First-principles data

CHF3 adsorbed on the bare (111) facet of Cu, coverage 1.14 per nm², intact | r2SCAN+rVV10 | nearest nonbonded approach of adsorbate F to surface Cu 3.03 Å | maximum change in C–F bond length upon adsorption -0.006 Å | maximum change in C–H bond length upon adsorption 0.003 Å